Calculated properties

We ran DFT-r2SCAN on a neutral nitrogen monovacancy (V_N) in HfZrN (P3m1) and found that its change of the net moment by a vacancy is 0.00 μB.
When a neutral O vacancy in PbTcO3 (Imma) is calculated with DFT-r2SCAN, the change of the net moment by a vacancy is 0.00 μB.